Simulation summary

[LDA] cobalt nickel silicide (CoNi3Si2) [Pmc21], arsenic at the silicon position (next to 4 Co and 6 Ni), site fraction 1/8 (remark: doubtful: it includes the strain energy of another functional's geometry): substitution energy E_sub = 1.16 eV
[MACE-MPA-0 (machine-learned potential)] Sn2RbAsBr2 [P-6m2], tellurium at the bromine position, site fraction 1/8: substitution energy E_sub = 1.15 eV
[PBEsol] calcium boride (CaB6) [Pm-3m], hafnium at the calcium position, site fraction 1/8 (remark: doubtful: it includes the strain energy of another functional's geometry): substitution energy E_sub = 2.75 eV
[PET-MAD-S 1.6 (machine-learned potential)] GeSb2Te4 [R-3m], indium at the germanium position, site fraction 1/4: substitution energy E_sub = -0.98 eV
[PBE] cubic ScN, carbon at the nitrogen position, site fraction 1/16: substitution energy E_sub = 3.76 eV
[PBE+D3(BJ)] ordered GaTe0.25Se0.75 [P3m1], sulfur at the selenium position (site 2 of 3), site fraction 1/12 (remark: doubtful): substitution energy E_sub = -0.22 eV
[MACE-MPA-0 (machine-learned potential)] Ga4Se3S [P3m1], Sn substituting for Ga (site 2 of 4), 1 in 16 (remark: doubtful: it includes the strain energy of another functional's geometry): substitution energy E_sub = 0.88 eV
[r²SCAN] ordered NbWS0.5Se3.5 [Pm], arsenic at the selenium position (site 7 of 7), site fraction 1/14 (remark: doubtful: it includes the strain energy of another functional's geometry): substitution energy E_sub = 1.81 eV